First-principles data

α-quartz GeO2 (space group P3121), Si on Ge's site next to Y on Ge's site by PBE0 (remark: Si_Ge–Y_Ge can rearrange into a lower defect; the host may rearrange around Si_Ge–Y_Ge(+1); Y_Ge can rearrange into a lower defect; the host may rearrange around Y_Ge(+1)) → pair binding energy for (Si_Ge-Y_Ge)⁺¹ from Si_Ge⁰ + Y_Ge⁺¹ (positive if bound) 0.10 eV
NiPt2O6 (space group P-31m), (0001) surface, ending in half a plane of Ni over 3 O by r2SCAN → outward relaxation of surface Ni atoms relative to the slab center -0.57 Å
PtAsP (2 1 0) (space group P2₁3), outermost layer P, subsurface P and 2 Pt, from the bulk band edges by r2SCAN → ionization potential (IP) 5.37 eV
LaYAg₂Sn₂ (101̄2) (space group P3m1), outermost layer a half-occupied layer of Ag, subsurface Sn by r2SCAN → mean E_surf 1.05 J/m2, mean tensile surface stress averaged over in-plane directions 0.7 N/m
cuprite (red copper oxide), complex formed by a Cu vacancy and an O vacancy by r2SCAN → pair binding energy for (V_Cu-V_O)⁻¹ from V_Cu⁻¹ + V_O⁰ (positive if bound) -0.43 eV
Cu₂MgSnTe₄ (space group I4̄2m), Sb atom occupying a Sn lattice site, growth conditions giving the lowest defect formation energy by r²SCAN+rVV10 with HSE06 band edges → ΔEf(q = +1) with the Fermi energy at the VBM 0.34 eV, ΔEf(q = 0) with the Fermi energy at the VBM 0.75 eV, ΔEf(q = -1) with the Fermi energy at the VBM 1.59 eV
K₂Zn(H₂P₂O₇)₂·2H₂O (space group P1̄), F atom occupying an O lattice site, 2i site at (0.05, 0.21, 0.77), under the growth conditions most favorable for the defect by r²SCAN with HSE06 band edges → ΔEf(q = +1) with the Fermi energy at the VBM -2.47 eV, ΔEf(q = -1) with the Fermi energy at the VBM 5.99 eV
lime (CaO), Li interstitial by HSE06 → (+1/0) level relative to the valence band maximum 5.27 eV, (+1/0) level's depth below the conduction band minimum 0.04 eV
TmNi₂P₂ (space group I4/mmm), neutral Tm vacancy, Tm-rich chemical potentials by r2SCAN → defect formation energy 3.70 eV
stannite copper cadmium tin sulphide (0 0 1), outermost layer a half-occupied layer of Cu, subsurface 2 S by r2SCAN → outward relaxation of surface Cu atoms relative to the slab center -1.07 Å
monoclinic hafnium(IV) oxide (space group P2₁/c), complex formed by a C atom occupying an O lattice site and a Lu atom occupying a Hf lattice site by PBE0 → (+3/+2) level relative to the valence band maximum 3.01 eV, (+2/0) level relative to the valence band maximum 3.52 eV, (0/−3) level relative to the valence band maximum 3.83 eV
Fe(SCN)₂ (ferrous thiocyanate) (space group C2/m) by HSE06 → computed Eg (1L) 3.02 eV
9R-barium manganese trioxide (101̄1), outermost layer a half-occupied layer of BaO, subsurface Ba by r²SCAN+U → atom-projected moment m of the Mn atoms closest to the surface 2.48 μ_B
Sc₂RuZn₃ (101̄1) (space group R3̄m), outermost layer a half-occupied layer of Zn, subsurface Sc by r2SCAN → average surface stress (fxx + fyy)/2 (positive in tension) 1.8 N/m
ZrVO₄ (1 0 1) (space group I4₁/a), outermost layer ZrO, subsurface O, from the bulk band edges by r²SCAN+U → electron affinity (EA) 3.36 eV
SrBe₂N₂ (space group I4/mcm), Be vacancy by r²SCAN with HSE06 band edges → zero-phonon line energy E_ZPL for capture of an electron by the defect with charge 0 1.62 eV, reorganization energy for electron capture by the q = 0 defect 0.54 eV, mean phonon energy of the q → q − 1 electron-capture transition with q = 0 58 meV, lower bound on the electron–phonon coupling strength (Huang–Rhys S) for electron capture at defect charge 0 9.2, configuration-coordinate crossing-point barrier for electron capture by the 0 charge state 0.55 eV, vertical emission energy for radiative electron capture by the 0 state 1.09 eV